Simulation summary

compound & case & functional & remark & Bader atomic charge q(Hf) in the electronic ground state [e] & Hf Bader charge (core-hole state, incl. hole charge) [e] \\
\hline
amorphous HfO$_{2}$ surface at a coverage of 6.7 OH per nm² & surface Hf atom (bonded to 6 O, and to N of the adsorbate; 3.2 Å below the adsorbate-free surface's top heavy atom) beside intact adsorbed trimethyl(pyrrolidino)silane, coverage 0.84 per nm² & r2SCAN on r2SCAN+rVV10 geometries & one small patch, and a learned potential made the glass & 2.62 & 2.75 \\